{"formula": "the aqueous conversion of [Co(C6H8N3O2)(H2O)3]⁺ (octahedral, quartet, ligand bound by 1 amine N, 1 carboxyl O and 1 ring N, protonated at ring N) to [Co(C6H8N3O2)(H2O)4]⁺ (octahedral, quartet, ligand bound by 1 amine N and 1 ring N, protonated at ring N)", "case": "balanced by liquid water; ligand, in any protonation state: L-histidinate", "xc": "ωB97M-V/SMD//B3LYP-D4 with no outer waters", "remark": "not checked against measurements", "Gibbs energy change under standard-state conditions at 25 °C [kJ/mol]": 22.2}